Computed values

compound & space group & case & functional & Ge–O–Ge valence angle [degrees] \\
\hline
diamond-cubic Ge & Fd-3m, No. 227 & O$_{\mathrm{i}}$–N$_{\mathrm{Ge}}$ center, at the measured lattice, charge -1, C1 symmetry, atom: the defect's O, with 2 Ge as neighbours & r2SCAN meta-GGA & 137 \\